DFT results

[PBEsol] SnPbSe2 (space group R-3m), -3.6% biaxial strain in the (10-10) plane, other dimensions held: strain-induced change in total energy = 31.74 meV per atom, mean biaxial stress (tension positive) = -5.577 GPa
[PET-OMat-S (machine-learned potential)] Mg3P2 (magnesium phosphide) (space group #164), (0001) biaxial strain, ε = -1%: strain-induced change in total energy = 1.796 meV per atom, mean biaxial stress (tension positive) = -1.476 GPa
[PBE] GaAlNP (space group #25), (001) biaxial strain, ε = -2%: strain-induced change in total energy = 7.200 meV per atom, mean biaxial stress (tension positive) = -3.461 GPa
[MACE-MPA-0 (machine-learned potential)] Ga4Al2N3P3 (space group Cm), -1.5% biaxial strain in the (100) plane: strain-induced change in total energy = 2.972 meV per atom, mean biaxial stress (tension positive) = -2.036 GPa
[PBE] As4P3Br3, 2D sheet, uniaxially strained by -2.4% along a shortest lattice vector: strain-induced change in total energy = 4.188 meV per atom, in-plane uniaxial stress (+ tensile, − compressive) = -1.224 N/m
[PBE] KMgBi (space group P4/nmm), +0.75% shear strain between [100] and [001]: strain-induced change in total energy = 0.054 meV per atom, σ_shear = 0.074 GPa
[MS2] B1 indium nitride, -2.25% (001) biaxial strain, out-of-plane dimension fixed: strain-induced change in total energy = 24.67 meV per atom, mean biaxial stress (tension positive) = -12.98 GPa
[rigid-ion Morse (force field)] ZnSiO3 (space group Imm2), -1% biaxial strain in the (010) plane: strain-induced change in total energy = 2.462 meV per atom, mean biaxial stress (tension positive) = -4.415 GPa
[PBE] Al4SbP3 (space group #215), uniaxial [001] strain of +2%: strain-induced change in total energy = 2.237 meV per atom, uniaxial stress σ (positive in tension) = 1.564 GPa
[PET-OMAD-S (machine-learned potential)] SnSi3CGe3 (space group #8), +1.5% (010) biaxial strain, out-of-plane dimension fixed: strain-induced change in total energy = 5.363 meV per atom, mean biaxial stress (tension positive) = 2.853 GPa
[PET-OMAD-S (machine-learned potential)] SnGeO4 (space group #31), uniaxial [100] strain of -2%: strain-induced change in total energy = 4.501 meV per atom, uniaxial stress σ (positive in tension) = -6.775 GPa
[PET-OMat-S+D3(BJ) (machine-learned potential)] RbBr (rubidium bromide) (space group #221), (001) biaxial strain, ε = +1%: strain-induced change in total energy = 0.864 meV per atom, mean biaxial stress (tension positive) = 0.390 GPa
[PET-MAD-S 1.6 (machine-learned potential)] Nb2WMo (space group #35), +1.6% axial strain along [100] at fixed cross-section: strain-induced change in total energy = 3.395 meV per atom, uniaxial stress σ (positive in tension) = 3.979 GPa
[GFN1-xTB (tight binding)] Si3Ge2Sn (space group #156), (0001) biaxial strain, ε = +2.4%: strain-induced change in total energy = 11.03 meV per atom, mean biaxial stress (tension positive) = 2.875 GPa
[PET-MAD-S 1.6 (machine-learned potential)] WMoN2 (space group P3m1), -2% biaxial strain in the (10-10) plane: strain-induced change in total energy = 12.68 meV per atom, mean biaxial stress (tension positive) = -8.047 GPa
[GFN1-xTB (tight binding)] In4AlN5 (space group #12), (001) biaxial strain, ε = +2%: strain-induced change in total energy = 7.832 meV per atom, mean biaxial stress (tension positive) = 4.400 GPa
[MEAM (force field)] CoCu3 (space group #65), uniaxial [100] strain of +2%: strain-induced change in total energy = 2.130 meV per atom, uniaxial stress σ (positive in tension) = 2.792 GPa
[r2SCAN] Mg3CuO4 (space group #221), +1% (001) biaxial strain, out-of-plane dimension fixed (remark: doubtful): strain-induced change in total energy = 2.056 meV per atom
[PET-OMat-S (machine-learned potential)] cubic perovskite CsHgF3 (space group #221), (001) biaxial strain, ε = -1.2%: strain-induced change in total energy = 1.572 meV per atom, mean biaxial stress (tension positive) = -1.061 GPa
[LDA] γ-germanium telluride, [001]–[010] shear strain: +6.75% (remark: doubtful): strain-induced change in total energy = 28.50 meV per atom, σ_shear = 4.776 GPa
[PBE+D3(BJ)] trigonal Se (space group P3221), -1.6% biaxial strain in the (10-10) plane: strain-induced change in total energy = 2.995 meV per atom, mean biaxial stress (tension positive) = -1.080 GPa
[PET-OMAD-S (machine-learned potential)] AuCu2AsSe3S (space group #8), +3% axial strain along [001] at fixed cross-section: strain-induced change in total energy = 4.760 meV per atom, uniaxial stress σ (positive in tension) = 2.318 GPa
[Tersoff (force field)] bromellite (beryllium oxide), uniaxial [0001] strain of -1.5%: strain-induced change in total energy = 2.570 meV per atom, uniaxial stress σ (positive in tension) = -7.433 GPa
[Stillinger-Weber (force field)] W3S4Se2, 2D sheet, εxx = +3%, other strain components zero, x ∥ shortest lattice vector: strain-induced change in total energy = 9.999 meV per atom, in-plane uniaxial stress (+ tensile, − compressive) = 3.550 N/m
[PET-OMat-S (machine-learned potential)] TiMo2SnS8 (space group #12), (001) biaxial strain, ε = +1.6%: strain-induced change in total energy = 3.470 meV per atom, mean biaxial stress (tension positive) = 1.620 GPa
[rev-vdW-DF2] Mg3Al4 (space group C2/m), +2% biaxial strain in the (001) plane, other dimensions held (remark: doubtful: it includes the strain energy of another functional's geometry): strain-induced change in total energy = -5.089 meV per atom
[PBEsol] La3ScO6 (space group R3), +0.8% biaxial strain in the (0001) plane: strain-induced change in total energy = 1.477 meV per atom, mean biaxial stress (tension positive) = 1.891 GPa
[PET-OMat-S (machine-learned potential)] HfS2, sheet, +2% uniaxial strain along a shortest lattice vector: strain-induced change in total energy = 3.328 meV per atom, in-plane uniaxial stress (+ tensile, − compressive) = 1.368 N/m
[GFN1-xTB (tight binding)] InGa3O6 (space group #8), +4.5% (010) biaxial strain, out-of-plane dimension fixed: strain-induced change in total energy = 34.85 meV per atom, mean biaxial stress (tension positive) = 9.317 GPa
[GFN1-xTB (tight binding)] AlB3P4 (space group #215), uniaxial [111] strain of +4.5%: strain-induced change in total energy = 17.95 meV per atom, uniaxial stress σ (positive in tension) = 8.660 GPa
[TPSS] cesium silver antimony chloride double perovskite, [110]–[001] shear strain: +1.8%: strain-induced change in total energy = 0.239 meV per atom, σ_shear = 0.142 GPa
[PBE] GaSe, sheet, -1.2% biaxial strain in its plane: strain-induced change in total energy = 2.868 meV per atom, average in-plane stress σ2D (+ tensile, − compressive) = -1.093 N/m